[DD-PBE0] substitutional fluorine impurity (F_O) in amorphous InGaZnO4, oxygen position formerly bound to gallium (1.86 Å), zinc (1.97 Å) and indium (2.21 Å) (remark: a learned potential made the glass; not checked against measurements; one site in one model; includes a lasting rearrangement of the glass): (+1/-1) level's depth below the conduction band minimum = -0.45 eV